First-principles data

formula & symmetry & case & theory & transition level ε(-2/0) measured from the VBM [eV] & transition level ε(-2/0) measured down from the CBM [eV] \\
\hline
orthorhombic ZnSb & Pbca & substitutional nitrogen impurity at the antimony site & r2SCAN with HSE06 band edges & 0.20 & 0.42 \\